## SnPtS2Te2 (P2/m), -3.6% uniaxial strain along [100]
r2SCAN+D3(BJ) results
energy difference ΔE with respect to the unstrained lattice: 2.252 meV per atom
tension-positive uniaxial stress: -0.745 GPa

## Zn4BeSeTe4 (Imm2), +1.5% biaxial strain in (001), no Poisson relaxation
PET-OMAD-S+D3(BJ) (machine-learned potential) results
energy difference ΔE with respect to the unstrained lattice: 4.156 meV per atom
average in-plane normal stress (+ tensile, − compressive): 1.756 GPa